Compound  System  Method  Remark  Result
gas-phase dissociative electron attachment e⁻ + Pt(allyl)2 → Pt(allyl) + allyl⁻  -  ωB97M-V//ωB97X-D3(BJ)  not checked against measurements  minimum energy thermochemically required for the reaction at 0 K 3.58 eV
amorphous form of InGaZnO4  Ga atom (neighbours O at 1.81, 1.84 and 1.88 Å; H at 1.59 Å; nearest metal Ga at 2.81 Å; 1.59 Å from the defect) at interstitial H (charge -1; as H on metal; nearest metals Ga at 1.6 Å, Ga at 2.1 Å, Zn at 3.3 Å, In at 3.3 Å and Ga at 3.3 Å)  DFT (r2SCAN)  not checked against measurements; a learned potential made the glass; usually not the lowest form at this charge; without the cell's charged background, about 0.2 eV higher per unit of positive charge; with the core hole its sign may differ  initial-state Ga 1s core-level binding energy shift relative to the Ga average in the defect-free film -0.28 eV; initial-state ΔBE(Ga 1s) vs. the same atom without the defect -0.10 eV
the reaction C2H6* → 2 CH3* on Si-terminated NbSi2(10-12)  -  rev-vdW-DF2  not checked against measurements  reaction energy E_rxn, non-interacting separate adsorbates -0.67 eV
reaction Rh(C2H4)2(Cp)* + O* → Rh(C2H4)2* + cyclo[CH(O)CHCHCHCH]* on Rh(211)  -  harmonic transition-state theory on rev-vdW-DF2  this method missed its lab check on barriers; a pose with a barely broken bond is lower; the barrier may be far too high, as the path may not begin at the reactant's lowest pose; only an estimate, as no saddle converged  common logarithm of the rate constant of the back reaction in s⁻¹ per site, at 300 °C and unit coverages 0.1
amorphous Al2O3 with 7.2 OH per nm²  Cl atom (no bond to the surface; accepting 3 H bonds from O) of reacted SiMe3Cl (split into C3H9Si (on O) and Cl (with no bond to the surface)), coverage 0.90 per nm²  HSE06 ΔSCF on r2SCAN+rVV10 geometries  not checked against measurements; one small patch, and a learned potential made the glass; the surface is metastable, as it has a lower form; other products may be lower  shift in chlorine 2p3/2 binding energy from that of chlorine bonded to silicon in trimethylchlorosilane (TMCS) vapor -2.19 eV
formation of RuH(CH3)(CO)4 from Ru(CO)4 and CH4 by gas-phase oxidative addition  -  PW6B95-D3(BJ)//ωB97X-D3(BJ)  the same calculation in ωB97M-V missed its lab check on activation energies  298 K activation enthalpy for the singlet channel measured from the separated-reactant asymptote 72.5 kJ mol⁻¹
gas-phase ligand exchange Co(acac)2 + BH3 → CoH(acac) + BH2OC(CH3)(CHC(CH3)(O))  acac: acetylacetonate  ωB97M-V//ωB97X-D3(BJ)  not checked against measurements  transition-state enthalpy at 298 K (relative to the separated reactants, quartet path, step 2 of 2) 23.0 kJ/mol
bare W(110)  reaction [C2H3O2]* + Hf(NEtMe)4 → NEtMe* + [C2H3O2]Hf(NEtMe)3* (Hf(NEtMe)4 = tetrakis(ethylmethylamido)hafnium) at a full inhibitor layer of acetic acid (bound by AcOH → C2H3O2* + ½ H2; 7.4 per nm²), less one molecule per cell,, 1.48 nm² cell, gas at 10 Pa  transition-state theory on rev-vdW-DF2//r2SCAN+rVV10  not checked against measurements; from a constrained structure, not a true saddle; the final products' energy is unknown; with estimated vibrations  log10 of the site-normalised net rate (s⁻¹) at 150 °C, parallel reactions not considered -55.2; log10 of the site-normalised net rate (s⁻¹) at 250 °C, parallel reactions not considered -46.0; log10 of the site-normalised net rate (s⁻¹) at 350 °C, parallel reactions not considered -39.8
otherwise H-terminated Si(001)-2×1  band of the bend of SiH bonded to Ge and two Si (2 modes per cell) at the reacting site after the step Cl* + H* → HCl(g) (with one atom from each of two neighbouring top atoms that aren't dimerised (SiH-Cl and GeH-H); each site atom also has an outer H), 2.4 nm² cell  rev-vdW-DF2  not checked against measurements; the product may have lower forms  I_IR per cell (E ⊥ surface) 0.1 km/mol
the aqueous oxidation of the Si-Si bond of SiF-Si under the dimer of a nine-atom cage cut from Si(100) and capped with H (a cluster model of silicon) by peracetic acid  3 further explicit waters, etchant at 1 mol/L, multistep oxidation  ωB97M-V/SMD//B3LYP-D4  this method missed its lab check  relative Gibbs energy of the pre-reactive complex (25 °C, separated reactants as zero) 25.3 kJ mol⁻¹; relative Gibbs energy of TS1 (Si-O bond forming and H transfer, 25 °C, separated reactants taken as zero) 64.3 kJ mol⁻¹; relative Gibbs energy of the intermediate adduct (25 °C, separated reactants taken as zero) 61.4 kJ mol⁻¹; free energy of the second transition state (Si–O bond forming, Si–Si and O–O bonds breaking, hydrogen transfer) with respect to the isolated reactants at 25 °C 74.1 kJ mol⁻¹; G(product complex) − G(separated reactants) at 25 °C -491.3 kJ mol⁻¹
GeH2(OH)-GeH3 + HF reaction in water (Ge-Ge cleavage, Ge cluster model)  3 further explicit waters, etchant at 1 mol/L, associative path  PBE0-D3(BJ)/SMD//B3LYP-D4  this method missed its lab check  relative Gibbs energy of the pre-reactive complex (25 °C, separated reactants as zero) 13.1 kJ mol⁻¹; relative Gibbs free energy of TS1 (Ge-F bond forming and 4 H transfers, 25 °C, separated reactants set to zero) 63.4 kJ mol⁻¹; ΔG of the first intermediate (adduct) vs. separated reactants at 25 °C 14.2 kJ mol⁻¹; second-intermediate free energy referenced to the free reactants (bond broken, entering group bonded to the centre, 25 °C) 139.5 kJ mol⁻¹; G(product complex) − G(separated reactants) at 25 °C 14.8 kJ mol⁻¹
amorphous HfO2 with a surface F density of 6.7 nm⁻²  butanethiol adsorbed, 1.19 nm² cell  HSE06-D3(BJ)//r2SCAN+rVV10  not checked against measurements; includes a rearrangement of the surface; one patch of a glass that a learned potential made; the slab has a lower form  molecular adsorption energy (negative if bound) -1.51 eV